Computed values

MnCr₂Se₃S in Cm / DFT (r2SCAN) / bulk over shear modulus 1.71 / longitudinal sound speed 4.72 km/s / transverse sound speed 2.71 km/s / mean sound speed 3.01 km/s / Debye temperature 331 K / minimum lattice thermal conductivity 0.77 W/(m K)